Calculated properties

At the r²SCAN on HSE06 geometries level, the Sc_Hf–Sc_Hf center in monoclinic HfO2 (space group P21/c) (charge -1, spin 1/2, about C1 symmetry, nucleus: Sc with 7 O at 2.06 to 2.33 Å, part of the defect, 2.17 Å from the atom with the most spin) (remark: this charge is never the stable one) shows a N↑ − N↓ in the atom's Voronoi cell of -0.011 electrons.